optB88-vdW//r2SCAN+rVV10 gives the reaction Hf(NMe2)4 → C8H23HfN4* + H* (by C-H scission; Hf(NMe2)4 = tetrakis(dimethylamido)hafnium) at a full inhibitor layer of butyl(dimethylamino)dimethylsilane (bound by SiMe2(nBu)(NMe2) → SiC8H20N* + ½ H2; 2.0 per nm²), less one molecule per cell, on bare W(110) (1.48 nm² cell) (remark: not checked against measurements; other bonds change too) a final-state energy with products adsorbed, relative to reactants at infinite separation of -1.42 eV.